Simulation summary

formula  symmetry  system  method  remark  relative energy vs. P-4m2 ordering [meV/atom]
Ti2CrCoPt2Al2  #47  -  r²SCAN  doubtful: it includes the strain energy of another functional's geometry  66.85
Rb2CaMgSb2  P21/m  -  PET-MAD-S 1.6 (machine-learned potential)  -  6.352
Ta2OsIr2NiZn2  #21  C222 atomic arrangement  r²SCAN  doubtful: it includes the strain energy of another functional's geometry  8.231
Ga4NPAs2  C2  -  HSE06  doubtful: it includes the strain energy of another functional's geometry  -3.769
HgCdSeTe  Fmm2  -  PBEsol  -  -0.685
Cs2BaCdAs2  I4mm  -  r²SCAN  -  9.144
ordered AlAs0.75Sb0.25  #24  -  LDA  doubtful: it includes the strain energy of another functional's geometry  -3.664
In4PAsSb2  C2  -  vdW-DF2  doubtful: it includes the strain energy of another functional's geometry  -3.448
ordered HgS0.25Se0.5Te0.25  #25  -  PET-OMAD-S (machine-learned potential)  -  1.093
ordered Cs1.5Rb0.5Se  #72  -  HISS+SOC  doubtful: it includes the strain energy of another functional's geometry  -2.857
NiSiP2  #115  C222 atomic arrangement  WC  doubtful: it includes the strain energy of another functional's geometry  0.014
In4BiAs2Sb  #21  C222 atomic arrangement  HSE06  doubtful: it includes the strain energy of another functional's geometry  0.904
ordered NiS0.5Se0.5  #119  -  N12-SX  doubtful: it includes the strain energy of another functional's geometry  13.70
AgGaTe2  #216  -  PET-OMAD-S (machine-learned potential)  -  65.69
Ti2MnPt2CoAl2  #5  -  HSE06  not the ground state; doubtful: it includes the strain energy of another functional's geometry  -0.650
CuInSe2  R3m  -  HSE06  doubtful: it includes the strain energy of another functional's geometry  60.79
Mg2CdZnTe4  Pmm2  -  SCAN+rVV10  doubtful: it includes the strain energy of another functional's geometry  -3.317